Simulation summary

| Compound | Space group | Method | Mean atomic volume [Å3/atom] |
|---|---|---|---|
| In₃IrV₂ | P6₃/mmc, hexagonal | PBE | 19.5 |